Formula & Space group & Case & Method & Remark & Result \\
\hline
IrTi$_3$O & I4/mcm, #140 & - & PBEsol+DMFT & - & maximum long-time d-shell magnetic moment in the paramagnetic phase 0.199 μB; largest instantaneous d-shell magnetic moment 1.582 μB \\
Ni$_2$SbTe$_3$ & P$\bar{3}$m1, #164 & - & PBEsol+DMFT & - & maximum long-time d-shell magnetic moment in the paramagnetic phase 0.112 μB; largest instantaneous d-shell magnetic moment 1.006 μB \\
TiNb$_2$HfO$_8$ & Imm2, #44 & - & PBEsol+DMFT & - & maximum long-time d-shell magnetic moment in the paramagnetic phase 0.751 μB; largest instantaneous d-shell magnetic moment 1.417 μB; quasiparticle mass enhancement factor m*/m$_b$ 1.782 \\
Zn$_3$Ti (0001) surface & P6$_3$/mmc, #194 & 4.3 Å thick film & PBEsol+DMFT & - & maximum long-time d-shell magnetic moment in the paramagnetic phase 0.568 μB; largest instantaneous d-shell magnetic moment 1.907 μB; quasiparticle mass enhancement factor m*/m$_b$ 1.375 \\
Cu$_3$O$_2$F$_2$ (0 1 0) surface & P2$_1$/c, #14 & 12.0 Å thick film & PBEsol+DMFT & - & maximum long-time d-shell magnetic moment in the paramagnetic phase 0.909 μB; largest instantaneous d-shell magnetic moment 0.962 μB \\
YV2Al4 & I4/mmm & (101) surface, 12.3 Å film & PBEsol+DMFT & - & maximum long-time d-shell magnetic moment in the paramagnetic phase 1.374 μB; largest instantaneous d-shell magnetic moment 2.327 μB; quasiparticle mass enhancement factor m*/m$_b$ 1.755 \\
TiSc$_4$As$_5$ & - & thin (100)-oriented layer, ~8 Å thick ({310} of the parent cubic lattice), outermost Sc replaced by Mg & PBEsol+DMFT & - & maximum long-time d-shell magnetic moment in the paramagnetic phase 0.051 μB; largest instantaneous d-shell magnetic moment 1.550 μB; quasiparticle mass enhancement factor m*/m$_b$ 1.031 \\
CoTeI & C2/m & sheet, 1 layer & PBEsol+DMFT & - & maximum long-time d-shell magnetic moment in the paramagnetic phase 0.041 μB; largest instantaneous d-shell magnetic moment 1.339 μB \\
CoRuSr$_2$Si$_2$ & P$\bar{4}$m2, #115 & - & PBEsol+DMFT & - & maximum long-time d-shell magnetic moment in the paramagnetic phase 0.083 μB; largest instantaneous d-shell magnetic moment 1.376 μB; quasiparticle mass enhancement factor m*/m$_b$ 1.085 \\
NbTi$_2$Zr$_3$N$_6$ & P3m1, #156 & - & PBEsol+DMFT & - & maximum long-time d-shell magnetic moment in the paramagnetic phase 0.099 μB; largest instantaneous d-shell magnetic moment 1.604 μB \\
VCsS$_2$ & C2/c, #15 & - & PBEsol+DMFT & - & maximum long-time d-shell magnetic moment in the paramagnetic phase 0.839 μB; largest instantaneous d-shell magnetic moment 1.851 μB; quasiparticle mass enhancement factor m*/m$_b$ 2.090 \\
AlRuSr$_2$O$_6$ & Fm$\bar{3}$m, #225 & barium-for-strontium substitution, 1 of 8 replaced & PBEsol+DMFT & not the ground state & maximum long-time d-shell magnetic moment in the paramagnetic phase 2.307 μB; largest instantaneous d-shell magnetic moment 2.631 μB \\
Mo$_2$WVSi$_8$ (0 1 0) surface & Cmm2, #35 & 3.9 Å thick film & PBEsol+DMFT & - & maximum long-time d-shell magnetic moment in the paramagnetic phase 0.550 μB; largest instantaneous d-shell magnetic moment 1.929 μB; quasiparticle mass enhancement factor m*/m$_b$ 1.127 \\
V$_{12}$As$_3$P & Fm$\bar{3}$, #202 & - & PBEsol+DMFT & - & maximum long-time d-shell magnetic moment in the paramagnetic phase 0.126 μB; largest instantaneous d-shell magnetic moment 1.851 μB; quasiparticle mass enhancement factor m*/m$_b$ 1.254 \\
NiMgSi (1 0 0) surface & P4/nmm, #129 & 5.8 Å thick film & PBEsol+DMFT & - & maximum long-time d-shell magnetic moment in the paramagnetic phase 0.053 μB; largest instantaneous d-shell magnetic moment 0.949 μB; quasiparticle mass enhancement factor m*/m$_b$ 1.093 \\
GaCrSe$_3$ & Cc, #9 & - & PBEsol+DMFT & - & maximum long-time d-shell magnetic moment in the paramagnetic phase 3.245 μB; largest instantaneous d-shell magnetic moment 3.443 μB \\